CsZnAs [P63/mmc] | DFT (LDA) | volume per atom 28.5 A^3/atom
Rh3 Y1 Zr2 [P4/mmm, no. 123] | PET-OMat-S (machine-learned potential) | formation energy -0.80 eV atom⁻¹